crystal; symmetry; functional; density of states at the Fermi level [per eV per atom]
Ca2Pt7AlSi3; I-4m2, #119; r2SCAN; 0.22